DFT-LDA predicts that monoclinic ZrO2, space group P21/c (pinned to the (011) surface mesh of the polar phase at +1% biaxial strain, own lowest-energy film orientation) (remark: not checked against measurements) has a shortest cell edge in the pseudocubic setting of 4.949 angstrom, a pseudocubic lattice parameter b_pc, with a_pc ≤ b_pc ≤ c_pc of 5.222 angstrom and a length of the longest pseudocubic cell edge of 5.266 angstrom.

scalar-relativistic r2SCAN gives an isolated pair of neutral Co and Au atoms (lowest electronic state found, classical scattering by the repulsive part of the potential, by centre-of-mass energy) (remark: not checked against measurements) a diffusion cross section at 100 eV of 4.39 Å², a diffusion cross section at 300 eV of 2.81 Å², a diffusion cross section at 1000 eV of 1.61 Å² and a diffusion cross section at 3000 eV of 0.905 Å².

r2SCAN ΔSCF on r2SCAN+rVV10 geometries gives a C atom (in C6H12; bonded to 3 H and C; one of 2 alike) of reacted 3-hexyne (turned into C6H11 (with H from the slab, on H and Ru)) on Ru(0001)-(1×1)-H with H in all fcc hollows (surface coverage 0.99 nm⁻²) (remark: not checked against measurements; other products may be lower) a core-level C 1s binding-energy shift (relative to C bonded to 3 H and C in gaseous hexyne, after adding the adsorbate-free surface's work function) of -1.30 eV, an initial-state part of the C 1s shift (relative to C bonded to 3 H and C in gaseous hexyne, after adding the adsorbate-free surface's work function) of 0.48 eV and a final-state (screening) part of the C 1s shift (relative to C bonded to 3 H and C in gaseous hexyne, after adding the adsorbate-free surface's work function) of -1.78 eV.

PBE0-D3(BJ) on a saddle from the learned potential OrbMol-v2 predicts that the gas-phase ligand exchange TiCl4 + Zn(C2H5)2 → Ti(C2H5)Cl3 + Zn(C2H5)Cl (remark: not checked against measurements; DFT didn't confirm this saddle) has an electronic energy of the singlet transition state relative to the separated reactants of -5.7 kJ mol⁻¹.

r2SCAN meta-GGA gives B at the Σ11 (113)[1-10] symmetric tilt grain boundary of fcc Cu (substitutional at a Cu site 1.2 Å from the GB plane, one solute per 0.85 nm²) (remark: this method missed its lab check) a solute trapping energy relative to an interstitial site in bulk Cu, negative if trapped of -0.21 eV.

harmonic transition-state theory on r2SCAN+rVV10//rev-vdW-DF2 gives Al(C2H5)Br* dissociation to Al(C2H5)* + Br* on the Al3Sc(111) surface exposing both Al and Sc (remark: the same calculation in rev-vdW-DF2 missed its lab check on barriers) a log10 of the forward rate coefficient in s⁻¹ at 200 °C of 11.6, a log10 of the forward rate coefficient in s⁻¹ at 300 °C of 11.8, a log10 of the forward rate coefficient in s⁻¹ at 400 °C of 11.9 and a log10 of the site-normalized backward rate constant in s⁻¹ at unit coverages, 300 °C of 10.8.

transition-state theory with Eckart tunneling on ωB97M-V//ωB97X-D3(BJ) predicts that gas-phase silyl group transfer between ZrF4 and SiH4 producing Zr(SiH3)F3 and HF (remark: not checked against measurements) has a common logarithm of the high-pressure limiting rate coefficient in cm³ molecule⁻¹ s⁻¹ at 100 °C of -41.2, a common logarithm of the high-pressure limiting rate coefficient in cm³ molecule⁻¹ s⁻¹ at 200 °C of -35.0, a common logarithm of the high-pressure limiting rate coefficient in cm³ molecule⁻¹ s⁻¹ at 300 °C of -30.9 and a common logarithm of the high-pressure limiting rate coefficient in cm³ molecule⁻¹ s⁻¹ at 400 °C of -28.0.

r2SCAN+rVV10 gives a free-standing HfO2 slab (parent phase: polar orthorhombic Pca21, orientation: (001), cation layers: 12) (P along c, adsorption of 1 OH⁻ on the P+ surface and 1 H⁺ on the P− surface per 26 Å²) (remark: not checked against measurements) a Δd_7,8/d_bulk (cation layers counted from the positive-polarization face) of -0.3 %, a Δd_8,9/d_bulk (cation layers counted from the positive-polarization face) of -0.2 %, a Δd_9,10/d_bulk (cation layers counted from the positive-polarization face) of -0.3 %, a Δd_10,11/d_bulk (cation layers counted from the positive-polarization face) of 0.4 % and a Δd_11,12/d_bulk (cation layers counted from the positive-polarization face) of -1.3 %.

r2SCAN+rVV10 gives the reaction Si-O + H2O → Si-OH + H-O of one molecule with one Si-O bond in Si2N2O glass (one typical bond, r = 1.64 Å, θ(Si–O–Si) = 128°, nearest neighbors of attacked Si: 1 O and 3 N, of leaving O: 2 Si) (remark: a learned potential made the glass; other bonds change too; the attacked bond doesn't fully break) a zero-point energy correction to the reaction energy (relative to the free gas and the empty glass) of 0.13 eV.

ωB97M-V//ωB97X-D3(BJ) gives vapor-phase SiH4 addition to MoOCl4 producing MoH(SiH3O)Cl4 (remark: not checked against measurements; a species has a lower, rearranged form) an enthalpy change from reactants to products at 298 K of 0.1 kJ mol⁻¹, a Gibbs free energy of the products relative to the reactants at 100 °C and 1 bar of 48.7 kJ mol⁻¹, a Gibbs free energy of the products relative to the reactants at 200 °C and 1 bar of 62.3 kJ mol⁻¹, a Gibbs free energy of the products relative to the reactants at 300 °C and 1 bar of 75.8 kJ mol⁻¹ and a Gibbs free energy of the products relative to the reactants at 400 °C and 1 bar of 89.1 kJ mol⁻¹.

rev-vdW-DF2 predicts that the reaction CH2CHCO* + O* → CHCHCO* + OH* on the Co(0001) surface (remark: this method missed its lab check) has an activation energy relative to the separately adsorbed reactants of 1.10 eV.

r2SCAN meta-GGA predicts that the O–Ge complex (O_N–Ge_Al) in wurtzite AlN (energetically preferred configuration in each charge state) (remark: the pair may not be bound; not checked against measurements) has a relaxation volume in charge state +2 with the Fermi level at the valence band maximum of 1.3 Å3, a relaxation volume for q = +2, E_F at the CBM of 14.8 Å3, a sensitivity of the defect formation energy to biaxial tensile strain in the (001) plane, charge state +2, electron chemical potential at the VBM of 181 meV/% and a linear coefficient of E_f(ε) for uniaxial stress in the [100] direction, ε > 0 in tension, charge state +2, ε_F at the VBM of 65 meV/%.

PBEsol (partly with r2SCAN force constants) + T-matrix and Boltzmann transport predicts that a Cl-on-O substitution (Cl_O) in wurtzite BeO (q = +1, defect density 1×10²⁰ cm⁻³, RTA at 300 K, without phonon-carrier scattering) (remark: the same calculation in r2SCAN missed its lab check on dopants that give free carriers; the defect's scattering is probably a little low) has a vibrational frequency below which modes carry 50% of the phonon heat flux of 7.8 THz and a phonon mean free path ℓ at which the normalised accumulated κ is 50% of 60 nm.

B3LYP-D4/C-PCM gives the first intermediate in the aqueous cleavage of the Al-O bond of Al(OH)2(H2O)-OSi(OH)3 (a cluster model of a silicate of Al) by NH3 (3 further explicit waters, etchant at 1 mol/L, a path on which the metal first binds the new group; at this point: with the bond whole and a new group other than water on the metal) an internuclear distance of the scissile Al–O bond to the leaving group of 1.734 angstrom, an internuclear separation R(Al–N) of the new bond of 1.939 angstrom and an entering group–reaction centre–leaving group bond angle of 107 °.

RPBE//rev-vdW-DF2 gives CH3CCHC(CH2)O* dissociation to CH3CCHCCH2* + O* on the CoAl(110) surface exposing both Al and Co a barrier height from the adsorbed reactant to the transition state of 0.61 eV.

scalar-relativistic r2SCAN gives the isolated neutral Ru–Lu diatomic system (ruthenium projectile, lutetium target at rest, energies in the laboratory system, classical scattering by the repulsive branch of the lowest state identified) (remark: not checked against measurements) an elastic stopping cross section at 158 eV of 335 eV Å², an elastic stopping cross section at 473 eV of 685 eV Å², an elastic stopping cross section at 1578 eV of 1370 eV Å² and an elastic stopping cross section at 4733 eV of 2330 eV Å².